Simulation summary

| Formula | Case | Functional | Remark | Result |
|---|---|---|---|---|
| bare (0001)-oriented ruthenium surface | C atom (in C10H9Ru; bonded to H, 2 C and Ru; one of 7 alike) of the adsorbed product of the step RuCp2 → C10H9Ru* + H* (RuCp2 dissociates at a C-H bond of a ring), θ = 0.99 nm⁻² | r2SCAN ΔSCF on r2SCAN+rVV10 geometries | not checked against measurements; the product may have lower forms | initial-state part of the C 1s shift (relative to C bonded to H, 2 C and Ru in gaseous RuCp2, after adding the adsorbate-free surface's work function) 1.47 eV |
| TiN(100) (clean surface) | C atom (bonded to H, C and N; 4.3 Å above the adsorbate-free surface's top heavy atom) of intact adsorbed imidazole, θ = 0.86 nm⁻² | r2SCAN ΔSCF on r2SCAN+rVV10 geometries | not checked against measurements | initial-state part of the C 1s shift (relative to C bonded to H, C and N in gaseous imidazole, 1.37 and 1.37 Å from its heavy neighbours, after adding the adsorbate-free surface's work function) 1.17 eV |